Calculated properties

crystal, case, method, remark, result
elementary step Al(CH3)2Cl* → Al(CH3)Cl* + CH3* on Al3Sc(111) (Al/Sc termination) precovered with 2.5 acetylacetonate per nm², "2.03 nm² cell, acac: acetylacetonate", RPBE//rev-vdW-DF2, "the barrier may be too high, as the path starts above the reactants' lowest state", activation barrier from the adsorbed reactant 1.15 eV; energy of the transition state relative to the gas-phase reactant 0.34 eV
reaction Ir(EtCp)(cod)* → Ir(cod)* + (EtCp)* on Ir(111) precovered with 5.6 CO per nm², "1.61 nm² cell, cod: 1,5-cyclooctadiene", rev-vdW-DF2, "this method missed its lab check on clean surfaces' barriers; the barrier may be too high, as the path starts above the reactants' lowest state; DFT didn't follow the whole path", activation barrier from the adsorbed reactant 1.26 eV
the reaction SiHCl3* → SiCl3* + H* on Ni-terminated δ-Ni2Si(100) (axes b < a < c) precovered with 22.9 Ni per nm², 1.05 nm² cell, RPBE//rev-vdW-DF2, an adsorbed state may be short-lived; it may split as it lands; the saddle is mainly another motion than the bond's breaking, activation barrier from the adsorbed reactant 0.07 eV
the reaction HCO* → CH* + O* on Al-terminated Ni2Al3(10-11), -, optB88-vdW//rev-vdW-DF2, the same calculation in rev-vdW-DF2 missed its lab check, activation barrier from the adsorbed reactant 0.65 eV
bromine transfer from adsorbed SiBr3CH3 to the Si-terminated (10-11) surface of hexagonal MoSi2 to form adsorbed SiBr2CH3, -, optB88-vdW//rev-vdW-DF2, the same calculation in rev-vdW-DF2 missed its lab check; the surface itself rearranges, activation barrier from the adsorbed reactant 0.76 eV; energy of the transition state relative to the gas-phase reactant 0.08 eV
step cyclo[C(CH3)(SiI2)CHCHCHCH]* → (C5H4CH3)* + SiI2* on Si-terminated HfSi(210) (axes b < c < a), -, optB88-vdW//rev-vdW-DF2, the same calculation in rev-vdW-DF2 missed its lab check, activation barrier from the adsorbed reactant 0.90 eV
the reaction CH3NCH2* → CH3NCH* + H* on Al/Cu-terminated θ-CuAl2(101), -, r2SCAN+rVV10//rev-vdW-DF2, the same calculation in rev-vdW-DF2 missed its lab check, activation barrier from the adsorbed reactant 1.05 eV; energy of the transition state relative to the gas-phase reactant -0.73 eV
reaction Pt(CH3)2(CO)2* → Pt(CH3)(CO)2* + CH3* on Si-terminated PtSi(011) (axes b < a < c) precovered with 3.8 N(CH3)2 per nm², supercell area of 1.58 nm², optB88-vdW//rev-vdW-DF2, the same calculation in rev-vdW-DF2 missed its lab check on clean surfaces' barriers, "activation barrier from the adsorbed reactant 0.51 eV; energy of the transition state relative to the gas-phase reactant -0.36 eV; energy of the transition state less that on the clean surface, both relative to the gas 0.72 eV"